At the HSE12s level, LaSc2Cu (P4mm) shows an average DOS within approximately ±0.2 eV of the Fermi level of 1.358 states/eV per atom and an average band velocity magnitude at EF of 1.751 10⁵ m/s.
According to WC, L12 TiAl3 (Pm-3m) has an average DOS within approximately ±0.2 eV of the Fermi level of 0.593 states/eV per atom and an average band velocity magnitude at EF of 5.184 10⁵ m/s.
According to HSE06, Y3GaSe2 (Immm, orthorhombic) (under biaxial strain of +2% in the (001) plane, other dimensions fixed) has an average DOS within approximately ±0.2 eV of the Fermi level of 0.170 states/eV per atom, a ΔE vs. the undeformed cell of 9.793 meV/atom and an average in-plane normal stress (+ tensile, − compressive) of 3.072 GPa.
According to GFN1-xTB (tight binding), Si5CGe4 (R3m, rhombohedral) (-3% uniaxial deformation along [0001], cell otherwise fixed) has an average DOS within approximately ±0.2 eV of the Fermi level of 0.055 states/eV per atom, a ΔE vs. the undeformed cell of 11.12 meV/atom and a uniaxial tensile stress (negative in compression) of -5.914 GPa.
According to r2SCAN+rVV10, NbWS4 (C2/m, monoclinic) has an average DOS within approximately ±0.2 eV of the Fermi level of 0.498 states/eV per atom.
According to r2SCAN, TiIrCuAl6 (P4mm, tetragonal) has an average DOS within approximately ±0.2 eV of the Fermi level of 0.371 states/eV per atom.
According to LDA, TiS2 (P63mc) (+1.6% biaxial strain in the (0001) plane) has an average DOS within approximately ±0.2 eV of the Fermi level of 0.248 states/eV per atom, a ΔE vs. the undeformed cell of 4.980 meV/atom and an average in-plane normal stress (+ tensile, − compressive) of 2.818 GPa.
At the PBEsol level, MgYSn2 (P4/mmm) (+1.5% shear strain between [001] and [110]) shows an average DOS within approximately ±0.2 eV of the Fermi level of 0.466 states/eV per atom, an average band velocity magnitude at EF of 6.905 10⁵ m/s, a ΔE vs. the undeformed cell of 0.525 meV/atom and a shear stress τ of 0.464 GPa.
At the r2SCAN level, ScTa2Zn6 (P6/mmm, hexagonal) shows an average DOS within approximately ±0.2 eV of the Fermi level of 0.540 states/eV per atom.
At the r2SCAN level, PdAuIn2 (P-3m1, trigonal) ((0001) in-plane biaxial strain of -1.5%) shows an average DOS within approximately ±0.2 eV of the Fermi level of 0.439 states/eV per atom, an average band velocity magnitude at EF of 8.927 10⁵ m/s, a ΔE vs. the undeformed cell of 4.248 meV/atom and an average in-plane normal stress (+ tensile, − compressive) of -1.981 GPa.
At the HSE06 level, W2TaMo3 (Cmm2, orthorhombic) (lattice parameters set to Ti2TaMo3 values) shows an average DOS within approximately ±0.2 eV of the Fermi level of 0.359 states/eV per atom.
According to r2SCAN, ZrFe4Au (F-43m, cubic) ((001) in-plane biaxial strain of -1%) has an average DOS within approximately ±0.2 eV of the Fermi level of 0.435 states/eV per atom, a spin polarization near the Fermi level of -19.59 %, a largest atomic spin magnetic moment of 2.636 μB, a ΔE vs. the undeformed cell of 2.210 meV/atom and an average in-plane normal stress (+ tensile, − compressive) of -2.611 GPa.
According to PBEsol, Ta2C (P-31m, trigonal) has an average DOS within approximately ±0.2 eV of the Fermi level of 0.365 states/eV per atom.
At the PBEsol level, Ba4MgSn (P4/mmm, tetragonal) shows an average DOS within approximately ±0.2 eV of the Fermi level of 0.798 states/eV per atom, an isotropic shear modulus μ (Hill approximation) of 7.54 GPa, a VRH Young's modulus of 19.28 GPa, a stiffness matrix element C11 of 23.01 GPa, a stiffness matrix element C12 of 16.79 GPa and a stiffness matrix element C13 of 11.06 GPa.
According to LDA, YPtSn (P63mc) has an average DOS within approximately ±0.2 eV of the Fermi level of 0.605 states/eV per atom.
At the HSE06 level, LaPdZnGe2 (I-4m2) (+2% biaxial strain in the (110) plane, other dimensions held) shows an average DOS within approximately ±0.2 eV of the Fermi level of 0.192 states/eV per atom, a ΔE vs. the undeformed cell of 10.49 meV/atom and an average in-plane normal stress (+ tensile, − compressive) of 4.148 GPa.